[transition-state theory on rev-vdW-DF2//r2SCAN+rVV10 (no better than guessing on published processes)] bare W(110) surface versus an amorphous Si3N4 surface with 4.3 NH2 per nm² and 4.3 NH per nm², initial uptake of MoCl5 after the inhibitor acetylacetone (enol) (100 Pa; a full layer wherever it stays), precursor pressure at the surface 10 Pa (remark: this method missed its lab check on sticking probabilities; first steps on ideal surfaces, not a film's selectivity; one patch of a glass that a learned potential made; the limits are for a further step that takes 1 s or no time; the slab has a lower form; this approach missed its lab check on selectivity; uptake on Si3N4 may be too high; uptake on W(110) is rough): log10 uptake-rate ratio, W(110) over Si3N4, at 250 °C (lower bound) = -5.4, log10 uptake-rate ratio, W(110) over Si3N4, at 400 °C (lower bound) = -7.6, log10 uptake-rate ratio, W(110) over Si3N4, at 550 °C (lower bound) = -9.5, upper limit of log10(R_W(110)/R_Si3N4) for uptake at 250 °C = -2.6, upper limit of log10(R_W(110)/R_Si3N4) for uptake at 400 °C = -2.6, upper limit of log10(R_W(110)/R_Si3N4) for uptake at 550 °C = -2.1